First-principles data

Task: estimate the r2SCAN+D3(BJ) result for Rh3Ca2As [#166].
Answer: computed band gap 0.00 eV

Task: estimate the HSE06 result for Ru2NbTi [#123] (+1.2% shear strain between [100] and [001]).
Answer: computed band gap 0.00 eV

Task: estimate the rev-vdW-DF2 result for Zr3S5Te [#156].
Answer: computed band gap 0.00 eV

Q: What does HSE06 give for Ag3AsSe4 [P-43m] (-0.8% biaxial strain in the (111) plane) (remark: doubtful)?
A: The computed band gap is 0.40 eV.

Q: What does optB88-vdW give for TeBr3 [#8] (at 2 GPa)?
A: The computed band gap is 1.65 eV.

Q: What does HSE06+D3(BJ) give for WMo2S2Se4 [Cm]?
A: The computed band gap is 1.48 eV.

Task: estimate the revTPSS result for Al6Pt4RhNi [#139].
Answer: computed band gap 0.00 eV

Q: What does r2SCAN give for Au3TaSe2Te2 [Cmm2]?
A: The computed band gap is 0.94 eV.

Task: estimate the TM result for AlZn3 [#139].
Answer: computed band gap 0.00 eV

Task: estimate the HSE06 result for Sn2V6O [#225].
Answer: computed band gap 0.00 eV

Q: What does r2SCAN give for ordered Ta0.5Nb1.5Mn [#42]?
A: The computed band gap is 0.00 eV.

Task: estimate the HSEsol result for Ca2Y2AgAuTe6 [Amm2] (-2% biaxial strain in the (001) plane).
Answer: computed band gap 1.13 eV